According to LAK on r2SCAN geometries, an O atom (bonded to 3 In; 3.37 Å from the defect) at interstitial H (charge -1; as a hydroxyl; nearest metals In at 2.5 Å, In at 2.7 Å, Zn at 2.8 Å, In at 2.8 Å and In at 3.1 Å) in amorphous InGaZnO4 of low density (5.24 g/cm³) (remark: such values missed their lab check; a learned potential made the glass; metals trap two of the electrons, and in HSE06 such forms are almost never as stable as charge +1; includes a lasting rearrangement of the glass) has a C_Q (e²qQ/h) of ¹⁷O of 4.11 MHz. According to DFT-PBEsol, the band of the Si-Si stretch of SiH3 bonded to Si (mixed with the Si-Si stretch of SiH2 bonded to two Si; motion of the slab's own bonds; one mode per cell) at the reacting site after the step Si2H6(g) → Si2H5* + H* (at an adatom and the nearest rest atom (bare Si and bare Si)) on clean Si(111)-2×2 with adatoms (supercell cross-section 1.5 nm²) (remark: the product may have lower forms) has a ⟨d⟩ of the stretching bonds of 2.341 angstrom.